[HSE06@PBE] GeSiO4 (space group Cmmm), +1.6% uniaxial strain along [100], other dimensions held: theoretical bandgap energy = 4.87 eV
[HSE06@PBE] Ge3Si3N8 (space group P-6), -1.6% biaxial strain in the (0001) plane: theoretical bandgap energy = 4.91 eV
[PET-OMAD-S (machine-learned potential)] Pb2SSe (space group Pmm2): formation energy per atom = -0.53 eV per atom
[PBE+D3(BJ)] GaAl2N3 (space group P3m1), P3m1 order with 17% unlike pairs (remark: doubtful: it includes the strain energy of another functional's geometry): energy relative to the P3m1 ordering with 33% unlike pairs = -0.012 meV per atom
[PBEsol] Ti6CN5 (space group C2/m): atomic volume = 9.4 Å³/atom
[PET-MAD-S 1.6 (machine-learned potential)] GeBiInSe4 (space group I-4m2): atomic volume = 26.6 Å³/atom
[rSCAN] orthorhombic perovskite potassium niobium oxide, +2.25% shear strain between [100] and [010]: theoretical bandgap energy = 2.69 eV
[PBE] orthorhombic cesium lead tribromide (space group Pnma), +2.4% biaxial strain in the (001) plane: elastic strain energy = 2.924 meV per atom, average in-plane normal stress (+ tensile, − compressive) = 0.460 GPa